Mg₃Rh₃Sn [R3̄m]
functional: DFT-r2SCAN
width of hyperbolic range: 0.00 eV
mean interband ε2 from 800 to 2500 nm: 27

CaMg₃Zn₄ [Pmma]
functional: DFT-r2SCAN
width of hyperbolic range: 0.00 eV
mean interband ε2 from 800 to 2500 nm: 57

Sr4InGa3 [Pmm2]
functional: DFT-r2SCAN
width of hyperbolic range: 0.00 eV
mean interband ε2 from 800 to 2500 nm: 17

Ba2LaPd4Sn3 [P-4m2]
functional: DFT-r2SCAN
width of hyperbolic range: 0.00 eV
mean interband ε2 from 800 to 2500 nm: 29

LaNiRhGaP [P4/nmm]
functional: DFT-r2SCAN
width of hyperbolic range: 0.00 eV
mean interband ε2 from 800 to 2500 nm: 25

BaIn5 [P6/mmm]
functional: DFT-r2SCAN
width of hyperbolic range: 0.00 eV
mean interband ε2 from 800 to 2500 nm: 55

Mg₂Pd₆Cu [P4₂/mnm]
functional: DFT-r2SCAN
width of hyperbolic range: 0.00 eV
mean interband ε2 from 800 to 2500 nm: 44

Y2ScAu6 [C2/m]
functional: DFT-r2SCAN
width of hyperbolic range: 0.00 eV
mean interband ε2 from 800 to 2500 nm: 31